r²SCAN gives Ba6Sn2NH in #225 a heat of formation of -0.78 eV per atom.

HSE gives NiPtO3 in #161 a heat of formation of -0.85 eV per atom.